DFT results

Ga-Zn-O in the amorphous phase (Ga:Zn at. ratio 1:2), Ga atom (bonded to 4 O; 3.98 Å from the defect) at an O vacancy (charge +2; the missing O was bonded to 1 Ga and 2 Zn; nearest metals Zn at 1.7 Å, Ga at 2.6 Å, Zn at 3.1 Å, Zn at 3.2 Å and Ga at 3.3 Å) by HSE06 on r2SCAN geometries (remark: such values missed their lab check; a learned potential made the glass) → C_Q(⁷¹Ga) 14.2 MHz
amorphous form of Ga2O3, Ga atom (bonded to 4 O; 3.84 Å from the defect) at an O vacancy with one H 2.5 Å away (charge -1; as H on metal; the missing O was bonded to 3 Ga; the metals nearest to the vacant site are Ga at 1.1 Å, Ga at 1.6 Å, Ga at 2.5 Å, Ga at 3.1 Å and Ga at 3.4 Å) by LAK on r2SCAN geometries (remark: such values missed their lab check; a learned potential made the glass; metals trap two of the electrons) → C_Q(⁷¹Ga) -11.8 MHz
In-Ga-O in the amorphous phase (In:Ga at. ratio 1:2), Ga atom (bonded to 5 O; to 4 O without the defect; 2.35 Å from the defect) at interstitial H (charge -1; as a hydroxyl; nearest metals Ga at 2.4 Å, Ga at 2.6 Å, In at 2.7 Å, Ga at 2.9 Å and In at 2.9 Å) by r2SCAN (remark: such values missed their lab check; a learned potential made the glass; metals trap two of the electrons, and in HSE06 such forms are almost never as stable as charge +1; includes a lasting rearrangement of the glass) → C_Q(⁷¹Ga) 18.8 MHz, EFG asymmetry parameter η 0.54
amorphous Ga-Zn oxide (Ga:Zn = 1:1), Ga atom (bonded to 5 O; 3.65 Å from the defect) at an O vacancy with one H 2.2 Å away (charge -1; as H on metal; the missing O was bonded to 1 Ga and 3 Zn; the metals nearest to the vacant site are Ga at 1.5 Å, Zn at 1.7 Å, Zn at 1.8 Å, Zn at 2.0 Å and Ga at 3.3 Å) by LAK on r2SCAN geometries (remark: such values missed their lab check; a learned potential made the glass; metals trap two of the electrons) → C_Q(⁷¹Ga) -25.7 MHz
amorphous In-Ga oxide (In:Ga = 2:1), Ga atom (bonded to 5 O; 3.74 Å from the defect) at an O vacancy (charge +2; the missing O was bonded to 2 In and 2 Ga; nearest metals In at 2.1 Å, Ga at 2.2 Å, In at 2.2 Å, Ga at 2.5 Å and Ga at 3.7 Å) by LAK on r2SCAN geometries (remark: such values missed their lab check; a learned potential made the glass) → C_Q(⁷¹Ga) 11.4 MHz
Ga-Zn-O in the amorphous phase (Ga:Zn at. ratio 5:1), Ga atom (bonded to 4 O; 3.71 Å from the defect) at an O vacancy holding one H (charge +1; as H on metal; the missing O was bonded to 3 Ga; nearest metals Ga at 1.8 Å, Ga at 2.1 Å, Ga at 2.9 Å, Ga at 3.1 Å and Ga at 3.7 Å) by HSE06 on r2SCAN geometries (remark: such values missed their lab check; a learned potential made the glass; includes a lasting rearrangement of the glass) → C_Q(⁷¹Ga) -9.3 MHz
amorphous In-Ga-Zn-O (In:Ga:Zn = 2:1:1), Ga atom (with a share of the trapped electrons; neighbours O at 1.85, 1.89 and 2.00 Å; nearest metal Ga at 2.56 Å; 1.57 Å from the defect) at an O vacancy (charge 0; the missing O was bonded to 1 In, 2 Ga and 1 Zn; nearest metals Ga at 1.6 Å, Ga at 1.6 Å, In at 2.2 Å, Zn at 2.4 Å and In at 3.7 Å) by LAK on r2SCAN geometries (remark: such values missed their lab check; a learned potential made the glass) → C_Q(⁷¹Ga) -20.5 MHz, EFG asymmetry parameter η 0.81
In-Ga-O in the amorphous phase (In:Ga at. ratio 1:5), Ga atom (bonded to 4 O at 1.84 to 1.87 Å), defect-free, quenched sample 6 by HSE06 on r2SCAN geometries (remark: such values missed their lab check; a learned potential made the glass) → C_Q(⁷¹Ga) -17.8 MHz